LiTiPtAl (F-43m), on the lattice of LiTiPtGa by PBEsol+DMFT → largest screened d-shell local moment in the paramagnetic phase 0.000 μ_B, largest instantaneous d-shell magnetic moment 1.625 μ_B
Nb$_{3}$Au$_{2}$ (#139), at 3 GPa by PBEsol+DMFT → largest screened d-shell local moment in the paramagnetic phase 0.293 μ_B, largest instantaneous d-shell magnetic moment 1.764 μ_B, quasiparticle mass enhancement 1.200